Simulation summary

Crystal  Space group  Functional  Strong optical absorption onset E_onset at 10 μm⁻¹ [eV]  R at 589 nm [%]  Index of refraction n for 589 nm light  Extinction coefficient k at 589 nm  Index of refraction n for 193 nm light  Extinction coefficient k at 193 nm
CaLa2HfO6  R-3  HSE  6.638  10.59  1.965  0.000  2.607  0.024
BiCl3  Pmmn  LDA  3.584  17.59  2.445  0.000  1.174  1.390